Within r2SCAN+rVV10, TiNbMnRu(110) surface [P4mm] (10.7 Å film) is found to have a density of states within about 0.2 eV of the Fermi level of 0.638 states/eV per atom.
YIrSn(001) surface [Pnma] (8.0 Å film) was studied in HSE06 (remark: doubtful), where its density of states within about 0.2 eV of the Fermi level equals 0.479 states/eV per atom.
Within HSE06, the (110) surface of WRu2Zn [Fm-3m] (8.6 Å film) is found to have a density of states within about 0.2 eV of the Fermi level of 0.466 states/eV per atom.
Within r2SCAN+SOC, ScTa2Ru(010) surface [Immm] (4.5 Å film) is found to have a density of states within about 0.2 eV of the Fermi level of 1.160 states/eV per atom.
Within HSE06, a (10-10) film of Y3RhGa3Sn2 (about 12 Å thick (on the ordered crystal's own axes), with Ge for the outermost Sn) is found to have a density of states within about 0.2 eV of the Fermi level of 0.263 states/eV per atom.
A (100) film of Co2PtSi2 (about 13 Å thick (on the ordered crystal's own axes), with Ru for the outermost Co) was studied in HSE06, where its density of states within about 0.2 eV of the Fermi level equals 0.440 states/eV per atom.
Ag4Al3 [C2/m] was studied in OFR2, where its density of states within about 0.2 eV of the Fermi level equals 0.293 states/eV per atom.
Within r2SCAN, Ni6AuZn5(001) surface [P2/m] (12.5 Å film) (remark: doubtful: the cells may differ in a second way, such as a distortion that only some of them made, so their differences needn't come from the stated change) is found to have a density of states within about 0.2 eV of the Fermi level of 0.438 states/eV per atom.
Within r2SCAN, VRuO3(010) surface [P-1] (8.5 Å film) (remark: doubtful) is found to have a density of states within about 0.2 eV of the Fermi level of 0.302 states/eV per atom, a spin polarisation near the Fermi level of 91.21 % and a largest spin moment on one atom of 1.283 μB.
The (100) surface of Ti4NbN4 [I4/m] (10.0 Å film) was studied in PBEsol, where its density of states within about 0.2 eV of the Fermi level equals 0.584 states/eV per atom.
Within optB88-vdW, AuSn5Sb4 [I4/mmm] is found to have a density of states within about 0.2 eV of the Fermi level of 0.544 states/eV per atom.
Ca8Mg2Rh(001) surface [C2/m] (6.7 Å film) was studied in r2SCAN, where its density of states within about 0.2 eV of the Fermi level equals 0.954 states/eV per atom.
La6GeTe3S2(010) surface [C2/m] (12.9 Å film) was studied in r2SCAN, where its density of states within about 0.2 eV of the Fermi level equals 0.540 states/eV per atom.
ordered MgZr0.5Ti0.5(110) surface [P4mm] (10.5 Å film) was studied in LDA, where its density of states within about 0.2 eV of the Fermi level equals 1.219 states/eV per atom.
Within HSE06, Zr6PdIn [I4/mmm] is found to have a density of states within about 0.2 eV of the Fermi level of 0.691 states/eV per atom.
A sheet of TaPtSe5 [Cmcm] (2 layers) was studied in MS-B86bl, where its density of states within about 0.2 eV of the Fermi level equals 0.218 states/eV per atom.
Within mBEEF, a (10-10) film of ScZr8 (about 7 Å thick ({11-20} on the underlying hexagonal axes), with Hf for the outermost Zr) is found to have a density of states within about 0.2 eV of the Fermi level of 1.715 states/eV per atom.
Within PBEsol, Nb4AuSiC2 [P-6m2] is found to have a density of states within about 0.2 eV of the Fermi level of 0.544 states/eV per atom, a shear modulus (Hill average) of 86.85 GPa, a Young's modulus (Hill average) of 229.8 GPa, an elastic constant C11 of 312.5 GPa, an elastic constant C12 of 143.9 GPa and an elastic constant C13 of 182.0 GPa.
TiZnGa [P-6m2] was studied in PBEsol, where its density of states within about 0.2 eV of the Fermi level equals 0.428 states/eV per atom, its mean Fermi velocity equals 3.501 10⁵ m/s, its shear modulus (Hill average) equals 86.37 GPa, its Young's modulus (Hill average) equals 210.5 GPa, its elastic constant C11 equals 246.0 GPa and its elastic constant C12 equals 83.03 GPa.
Within vdW-DF3-opt2, the (110) surface of Hf2NbGe [P4/mmm] (9.8 Å film) is found to have a density of states within about 0.2 eV of the Fermi level of 0.893 states/eV per atom.
Ag3Te2(001) surface [P-421m] (20.5 Å film) was studied in HSE06, where its density of states within about 0.2 eV of the Fermi level equals 0.574 states/eV per atom.
Within HSE06, the (100) surface of SrZn2AlSi [I4mm] (6.4 Å film) (remark: doubtful) is found to have a density of states within about 0.2 eV of the Fermi level of 0.382 states/eV per atom.
ScRhAu2 [I4/mmm] was studied in HSE12, where its density of states within about 0.2 eV of the Fermi level equals 0.218 states/eV per atom and its mean Fermi velocity equals 6.374 10⁵ m/s.
Within PBEsol, the (100) surface of Nb2IrSi2 [P4/mbm] (12.2 Å film) is found to have a density of states within about 0.2 eV of the Fermi level of 0.744 states/eV per atom.